Simulation summary

1. diffusion of the pair of substitutional Sn and a vacancy on Si sites along the (112)[1-10] symmetric tilt grain boundary in C11b MoSi2: r²SCAN (remark: not checked against measurements) point-defect segregation energy from bulk MoSi2 (negative if exothermic) -3.18 eV
2. diffusion of the pair of substitutional S and a vacancy on Si sites along the coincidence interface of tetragonal MoSi2(110) with N-terminated WC-type TaN(0001), 4:9 coincidence cell, rotation angle 0.1°, TaN strained by 2.8% and 2.5%: r²SCAN (remark: this method missed its lab check; an idealized interface) point-defect segregation energy from bulk MoSi2 (negative if exothermic) -1.38 eV